Computed values

Compound & System & Method & Remark & Result \\
\hline
gaseous InMe(OMe) & name: methoxo(methyl)indium & binary-encounter-Bethe (BEB) theory on G0W0 levels//ωB97X-D3(BJ) & this method missed its lab check & peak total electron-impact ionization cross section 13.1 Å² \\
Ru(10-10) with 6.5 Cl/nm² on the terrace & etch step *RuCl3 + *Cl → RuCl4(g) (the Ru is an adatom, and takes Cl from the terrace), cell area 0.92 nm² & RPBE//r²SCAN+rVV10 & not checked against measurements; its electronic state is in doubt; r2SCAN+rVV10's magnetism here may be an artefact & activation barrier 0.48 eV; reverse barrier (from the adsorbed products) 0.17 eV \\
a-In-Zn-O (cation ratio In:Zn = 2:1) & O atom (bonded to 3 In and 1 Zn at 1.99 to 2.33 Å), melt-quench model no. 7, without defects & LAK on r²SCAN geometries & such values missed their lab check; a learned potential made the glass & quadrupole coupling C_Q of ¹⁷O -2.72 MHz \\
gaseous SnEt2Cl2 & name: dichlorodiethyltin & G0W0@ωB97X-D3(BJ)//ωB97X-D3(BJ) & - & binding energy of occupied level 1 (counted from the highest, with levels of like energy grouped) 10.2 eV \\
Ti interstitial in a-Si₄O₅N₂ & cell average, taking the minimum-energy configuration from each cell & PBEsol on r²SCAN geometries & not checked against measurements; a learned potential made the glass & transition level above valence band (+1/0) 1.85 eV \\
tetragonal P42/nmc Hf₀.₅Zr₀.₅O₂ with Sc substituting 12.5% of the cation sites and charge-compensating vacancies on 3.12% of the O sites & in-plane cell vectors of the polar phase's (001) plane scaled by 0% biaxial strain, own orientation of lowest energy, one special quasi-random Hf₁₄Zr₁₄Sc₄O₆₂ cell & LDA & the same calculation in r2SCAN+rVV10 missed its lab check & energy relative to the polar Pca21 film -1.4 meV per formula unit \\
Mo(110), with half a layer of O in threefold hollows (2×1) & Cl atom (bonded to W; Cl-W 2.29 Å) of intact adsorbed WCl5, coverage 0.89 per nm² & r²SCAN ΔSCF on r²SCAN+rVV10 geometries & its lab check passed, but had no case like this; partly dissociated, with a bond stretched by over 18%; at best metastable, as a reacted form is lower; may include a change of magnetic state & core-level Cl 2p3/2 binding energy (from the Fermi level, calibrated to one measured line) 197.85 eV \\
the gas-phase dissociative ionization e⁻ + As(NHMe)3 → As(NHMe)2⁺ + NHMe + 2 e⁻ & - & CCSD(T)//ωB97X-D3(BJ) & not checked against measurements & thermochemical threshold energy at 0 K 8.68 eV \\